Within DFT-r2SCAN, intermetallic TiNiAl₅ (P4/mmm, #123) is found to have a mean Bader effective charge Q_B of Ti of 0.96 e, a mean Bader effective charge Q_B of Ni of -3.70 e and a mean Bader effective charge Q_B of Al of 0.55 e. CsTa4S8 (R-3m) was studied in r2SCAN+rVV10, where its mean Bader effective charge Q_B of Cs equals 0.88 e, its mean Bader effective charge Q_B of Ta equals 1.92 e and its mean Bader effective charge Q_B of S equals -1.07 e. Ba3As4P (Pnma) was studied in r2SCAN+rVV10, where its mean Bader effective charge Q_B of Ba equals 1.31 e, its mean Bader effective charge Q_B of As equals -0.91 e and its mean Bader effective charge Q_B of P equals -0.27 e. C10H8F3NO (P-1) was studied in r2SCAN+rVV10, where its mean Bader effective charge Q_B of C equals 0.40 e, its mean Bader effective charge Q_B of H equals 0.07 e, its mean Bader effective charge Q_B of O equals -1.20 e, its mean Bader effective charge Q_B of N equals -1.30 e and its mean Bader effective charge Q_B of F equals -0.68 e. Within r2SCAN+rVV10, CdTl₆I₂Br₆ (Fm-3m, #225) is found to have a mean Bader effective charge Q_B of Tl of 0.65 e, a mean Bader effective charge Q_B of Cd of 1.10 e, a mean Bader effective charge Q_B of I of -0.54 e and a mean Bader effective charge Q_B of Br of -0.65 e. the titanium niobium tin antimonide TiNbSn₂Sb₂ (P4mm, #99) was studied in DFT-r2SCAN, where its mean Bader effective charge Q_B of Ti equals 1.25 e, its mean Bader effective charge Q_B of Nb equals 0.89 e, its mean Bader effective charge Q_B of Sn equals -0.37 e and its mean Bader effective charge Q_B of Sb equals -0.70 e. K2Li2ThS4 (C2/m) was studied in DFT-r2SCAN, where its mean Bader effective charge Q_B of K equals 0.83 e, its mean Bader effective charge Q_B of Li equals 0.87 e, its mean Bader effective charge Q_B of Th equals 2.35 e and its mean Bader effective charge Q_B of S equals -1.44 e. Within DFT-r2SCAN, intermetallic NbCrMn₄ (F-43m, #216) is found to have a mean Bader effective charge Q_B of Nb of 0.73 e, a mean Bader effective charge Q_B of Cr of 0.43 e and a mean Bader effective charge Q_B of Mn of -0.29 e. antimony selenide iodide (SbSeI) (Pnma, #62) was studied in r2SCAN+rVV10, where its mean Bader effective charge Q_B of Sb equals 1.02 e, its mean Bader effective charge Q_B of Se equals -0.60 e and its mean Bader effective charge Q_B of I equals -0.42 e. Within r2SCAN+rVV10, GeIrTe4 (C2/m) is found to have a mean Bader effective charge Q_B of Ge of 0.36 e, a mean Bader effective charge Q_B of Ir of -0.36 e and a mean Bader effective charge Q_B of Te of 0.00 e. Cs2TcP2 (Ibam) was studied in r2SCAN+rVV10, where its mean Bader effective charge Q_B of Cs equals 0.73 e, its mean Bader effective charge Q_B of Tc equals 0.36 e and its mean Bader effective charge Q_B of P equals -0.91 e. Within r2SCAN+rVV10, C18H34Ge4S2 (P-1) is found to have a mean Bader effective charge Q_B of Ge of 1.17 e, a mean Bader effective charge Q_B of C of -0.34 e, a mean Bader effective charge Q_B of H of 0.03 e and a mean Bader effective charge Q_B of S of 0.20 e. intermetallic Pd₃Cu₂Au₃ (Pmmm, #47) was studied in DFT-r2SCAN, where its mean Bader effective charge Q_B of Pd equals -0.05 e, its mean Bader effective charge Q_B of Cu equals 0.40 e and its mean Bader effective charge Q_B of Au equals -0.21 e. intermetallic VCr₂Ir₅ (Immm, #71) was studied in DFT-r2SCAN, where its mean Bader effective charge Q_B of V equals 1.31 e, its mean Bader effective charge Q_B of Cr equals 0.99 e and its mean Bader effective charge Q_B of Ir equals -0.66 e. Within r2SCAN+U, the manganese iron oxide Mn₅Fe₄O₁₂ (P-1, #2) is found to have a mean Bader effective charge Q_B of Mn of 1.64 e, a mean Bader effective charge Q_B of Fe of 1.89 e and a mean Bader effective charge Q_B of O of -1.31 e. Within DFT-r2SCAN, the scandium manganese silicide Sc₂Mn₁₂Si₇ (P-6, #174) is found to have a mean Bader effective charge Q_B of Sc of 1.59 e, a mean Bader effective charge Q_B of Mn of 0.30 e and a mean Bader effective charge Q_B of Si of -0.97 e. C₆H₈ClNO₂ (P2₁/c, #14) was studied in r2SCAN+rVV10, where its mean Bader effective charge Q_B of C equals 0.36 e, its mean Bader effective charge Q_B of H equals 0.29 e, its mean Bader effective charge Q_B of O equals -1.19 e, its mean Bader effective charge Q_B of N equals -1.36 e and its mean Bader effective charge Q_B of Cl equals -0.75 e. the potassium actinium palladium oxide KAcPdO₃ (C2/m, #12) was studied in DFT-r2SCAN, where its mean Bader effective charge Q_B of K equals 0.82 e, its mean Bader effective charge Q_B of Pd equals 0.74 e, its mean Bader effective charge Q_B of Ac equals 2.21 e and its mean Bader effective charge Q_B of O equals -1.26 e. intermetallic Mg₄RhPd₂Au (R-3m, #166) was studied in DFT-r2SCAN, where its mean Bader effective charge Q_B of Mg equals 1.59 e, its mean Bader effective charge Q_B of Rh equals -1.80 e, its mean Bader effective charge Q_B of Pd equals -1.41 e and its mean Bader effective charge Q_B of Au equals -1.75 e. Zr2TaRh (P4/mmm) was studied in DFT-r2SCAN, where its mean Bader effective charge Q_B of Zr equals 1.21 e, its mean Bader effective charge Q_B of Ta equals -0.85 e and its mean Bader effective charge Q_B of Rh equals -1.56 e. Within DFT-r2SCAN, intermetallic SrPd₃AuIn (P-6m2, #187) is found to have a mean Bader effective charge Q_B of Sr of 1.44 e, a mean Bader effective charge Q_B of Pd of -0.45 e, a mean Bader effective charge Q_B of Au of -0.58 e and a mean Bader effective charge Q_B of In of 0.48 e. intermetallic U₂Ni₂Sn (P4/mbm, #127) was studied in DFT-r2SCAN, where its mean Bader effective charge Q_B of U equals 1.24 e, its mean Bader effective charge Q_B of Ni equals -0.94 e and its mean Bader effective charge Q_B of Sn equals -0.60 e. Within r2SCAN+rVV10, the silver titanium telluride AgTiTe₃ (P2₁/m, #11) is found to have a mean Bader effective charge Q_B of Ag of 0.14 e, a mean Bader effective charge Q_B of Ti of 1.48 e and a mean Bader effective charge Q_B of Te of -0.54 e. Within r2SCAN+rVV10, N₂H₈NbOF₅ (C2/c, #15) is found to have a mean Bader effective charge Q_B of N of -1.17 e, a mean Bader effective charge Q_B of H of 0.51 e, a mean Bader effective charge Q_B of Nb of 2.99 e, a mean Bader effective charge Q_B of O of -1.04 e and a mean Bader effective charge Q_B of F of -0.74 e. Ba₉As₄S₁₅ (R3m, #160) was studied in r2SCAN+rVV10, where its mean Bader effective charge Q_B of Ba equals 1.49 e, its mean Bader effective charge Q_B of As equals 0.79 e and its mean Bader effective charge Q_B of S equals -1.11 e. Within DFT-r2SCAN, LaY2In (Imm2) is found to have a mean Bader effective charge Q_B of La of 0.46 e, a mean Bader effective charge Q_B of Y of 0.76 e and a mean Bader effective charge Q_B of In of -1.97 e. Within DFT-r2SCAN, hafnium(IV) oxide (HfO₂) (C2/m, #12) is found to have a mean Bader effective charge Q_B of Hf of 2.71 e and a mean Bader effective charge Q_B of O of -1.36 e. C₂I₂F₄ (P2₁/c, #14) was studied in r2SCAN+rVV10, where its mean Bader effective charge Q_B of C equals 1.20 e, its mean Bader effective charge Q_B of I equals 0.15 e and its mean Bader effective charge Q_B of F equals -0.68 e. Within DFT-r2SCAN, the lithium rhodium hydride Li₄RhH₄ (I4/m, #87) is found to have a mean Bader effective charge Q_B of Li of 0.86 e, a mean Bader effective charge Q_B of Rh of -0.98 e and a mean Bader effective charge Q_B of H of -0.62 e. the gallium chromium telluride GaCr₄Te₈ (F-43m, #216) was studied in r2SCAN+rVV10, where its mean Bader effective charge Q_B of Ga equals 0.67 e, its mean Bader effective charge Q_B of Cr equals 0.99 e and its mean Bader effective charge Q_B of Te equals -0.58 e. Within DFT-r2SCAN, intermetallic LaCu₃Al₅ (Cmcm, #63) is found to have a mean Bader effective charge Q_B of La of 1.53 e, a mean Bader effective charge Q_B of Cu of -2.35 e and a mean Bader effective charge Q_B of Al of 1.10 e. Within DFT-r2SCAN, the scandium zirconium phosphide Sc₂ZrP₃ (Pnma, #62) is found to have a mean Bader effective charge Q_B of Sc of 1.68 e, a mean Bader effective charge Q_B of Zr of 1.83 e and a mean Bader effective charge Q_B of P of -1.73 e.